Simulation summary

molybdenum (Mo) in Im-3m, Cr randomly substituted for Mo, 6.0 per 100 lattice sites, begun with parallel moments by PBEsol -> closest Cr···Cr contact 2.64 angstrom, shortest Cr–Mo distance 2.61 angstrom, closest Mo···Mo contact 2.62 angstrom